HSE06 on r2SCAN geometries gives an O atom (bonded to 3 In and 1 Zn; 2.77 Å from the defect) at interstitial H (charge +1; as a hydroxyl; nearest metals In at 2.6 Å, In at 2.6 Å, In at 2.8 Å, Ga at 3.3 Å and In at 3.3 Å) in amorphous InGaZnO4 (a-InGaZnO4) (remark: such values missed their lab check; a learned potential made the glass) a ¹⁷O quadrupolar coupling constant C_Q of 2.58 MHz.
DFT (r2SCAN) predicts that NiSi (MnP-type) (011) twin GB with F interstitials (3.01 solute atoms per nm²) has a shortest F-Si contact of 1.63 angstrom, a shortest F-Ni contact of 2.06 angstrom, a Bader-analysis charge state of the fluorine solute (negative = electrons gained) of -0.92 e and a grain boundary expansion relative to the clean boundary, measured along the boundary normal of 0.55 angstrom.
r2SCAN on r2SCAN+rVV10 geometries predicts that intact adsorbed benzaldehyde on dried a-SiO2 with strained, exposed Si atoms and 1.4 free OH groups per nm² (coverage 0.69 per nm²) (remark: one small patch, and a learned potential made the glass; the surface is metastable, as it has a lower form; at best metastable, as a reacted form is lower) has a vacuum level (VL) shift due to the adsorbate, referenced to the adsorbate-free surface of -0.93 eV.
RPBE//r2SCAN+rVV10 predicts that the etch step F2(g) → F (on a further H) + F (on a further N), with the surface's N-H parted, which frees HF (the first reaction of F2 near the Si-N back bond of (*N)SiF3; once the site has reacted with 2 HF) on a-Si3N4 slab carrying 4.3 F and 4.3 NH per nm² of surface (at a site with one Si that starts bonded to F at 1.57, F at 1.58, F at 1.58 and N at 1.67 Å, 1.16 nm² cell) (remark: not checked against measurements; one patch of a glass that a learned potential made; one site of one small amorphous model; the surface is metastable, as it has a lower form) has a ΔE_ads prior to reaction (< 0 when bound) of 0.08 eV.
rev-vdW-DF2 predicts that Al(CH3)3 adsorbed on Al/Ni-terminated NiAl(110) precovered with 22.4 Ni per nm² (0.94 nm² cell) (remark: this method missed its lab check on clean surfaces; the surface itself rearranges; the program warned about an electronic state; the layer rearranges into a higher form than its reference, and a lower one may exist; an adsorbed state may be short-lived) has a surface binding energy of the adsorbate, E_b (negative if bound) of -2.25 eV and a coverage-induced change in adsorption energy from the clean surface (positive if weaker) of -1.34 eV.
r2SCAN+rVV10 predicts that a 5-layer stack of WS2 in AbA CaC BcB CaC AcA stacking (sites lettered from the bottom, anions in capitals) has a cell parameter a (kept at the isolated-layer value) of 3.173 angstrom.
RPBE//rev-vdW-DF2 gives the reaction H2O* + O* → 2 OH* on Ru(0001) precovered with 11.8 O per nm² (1.02 nm² cell) an E_a,rev (from separately adsorbed products) of 0.66 eV and an E_TS(covered) − E_TS(clean), both relative to the gas phase of 1.36 eV.
transition-state theory on CCSD(T)//PBE0-D3(BJ) gives the gas-phase reaction IrCp(chd) + NH3 → Ir(NH2)(chd) + CpH (chd: 1,3-cyclohexadiene) (remark: not checked against measurements; the saddle lies below the separated products; the barrier from the reactants' complex may be much higher) a log10(k_obs/s⁻¹) under pseudo-first-order conditions, 100 Pa co-reactant, 200 °C of -16.2, a log10(k_obs/s⁻¹) under pseudo-first-order conditions, 100 Pa co-reactant, 300 °C of -13.0 and a log10(k_obs/s⁻¹) under pseudo-first-order conditions, 100 Pa co-reactant, 400 °C of -10.7.
DFT (r2SCAN) gives an extra Ni atom in amorphous SiO2 (mean over cells' lowest sites) (remark: not checked against measurements; a learned potential made the glass) a (2+/+) defect level above the top of the valence band of 1.50 eV, a (+/0) defect level above the top of the valence band of 3.90 eV and a (0/−) defect level above the top of the valence band of 4.63 eV.
RPA@PBEsol//r2SCAN+rVV10 gives acetic acid on the clean TiN(100) surface (coverage 0.86 per nm², intact) (remark: not checked against measurements; the program warned about an electronic state) an adsorption energy, negative when adsorption is favourable of -0.92 eV.
LC-ωPBE-D3(BJ)/SMD//B3LYP-D4 predicts that the aqueous cleavage of the Si-O bond of Si(OSi(OH)3)(OH)2-OSi(OH)3 (a cluster model of SiO2) by acid hydrolysis with H3O⁺ (3 further explicit waters, etchant at 1 mol/L, associative path) (remark: this method missed its lab check; probably too high, as the hydronium must stay beside the bond) has a Gibbs free energy of association of the separated reactants into the reactant complex at 25 °C of 24.4 kJ/mol, a ΔG_TS1 relative to the sum of the isolated reactants (Si–O bond making, T = 25 °C) of 80.6 kJ/mol, a Gibbs free energy change for forming the intermediate adduct from the separated reactants at 25 °C of 74.7 kJ/mol, a ΔG_TS2 (Si-O breaking + 2 H transfers, T = 25 °C, relative to the free reactants) of 85.0 kJ/mol and a ΔG(separated reactants → product complex) at 25 °C of 53.9 kJ/mol.
rev-vdW-DF2 predicts that adsorbed CH3I on the Si-terminated (011) facet of IrSi (axes chosen so that b < a < c) has a vibrational zero-point energy change accompanying adsorption of 0.01 eV, a net atoms-in-molecules (AIM) charge of the adsorbate of 0.13 e, a ΔΦ upon adsorption (1 adsorbate per 1.57 nm²) of -0.47 eV and a harmonic ν_max of the adsorbate of 3103 cm^-1.
binary-encounter-Bethe (BEB) theory on Hartree-Fock orbitals with an ωB97M-V threshold gives gaseous LiMe (name: methyllithium) (remark: not checked against measurements) a 50 eV total electron ionisation (EI) cross-section of 6.29 Å², a 70 eV total electron ionisation (EI) cross-section of 6.20 Å², a 100 eV total electron ionisation (EI) cross-section of 5.71 Å², a 200 eV total electron ionisation (EI) cross-section of 4.22 Å², a 500 eV total electron ionisation (EI) cross-section of 2.35 Å² and a 1000 eV total electron ionisation (EI) cross-section of 1.40 Å².
r2SCAN+rVV10 gives P42/nmc tetragonal ZrO2 containing 3.12% germanium and 3.12% titanium on the metal sites (stress-free, one quasi-random Zr30GeTiO64 cell) (remark: the cell is held, and may deform if free) an effective phonon frequency of the polar modes of 217 cm^-1.
DFT (r2SCAN) gives interstitial Cr (Cr(i)) in tetragonal ZrO2 (remark: a lower state may be missing; this charge state isn't settled) an on-site magnetic moment of Cr in the +5 charge state, integrated over the PAW sphere of 1.74 Bohr magnetons, an on-site magnetic moment of Cr in the +4 charge state, integrated over the PAW sphere of 1.73 Bohr magnetons, an on-site magnetic moment of Cr in the +3 charge state, integrated over the PAW sphere of 2.43 Bohr magnetons, an on-site magnetic moment of Cr in the +2 charge state, integrated over the PAW sphere of 1.75 Bohr magnetons and an on-site magnetic moment of Cr in the +1 charge state, integrated over the PAW sphere of 0.94 Bohr magnetons.
DFT (r2SCAN) gives a Ga-on-N antisite (GaN) in wurtzite GaN (charge -2, atom: Ga with 4 Ga at 2.18 Å, part of the defect) a ground-state partial charge on gallium from Bader analysis of -0.58 e and a Bader charge difference Δq of Ga (defective minus pristine crystal) of -2.19 e.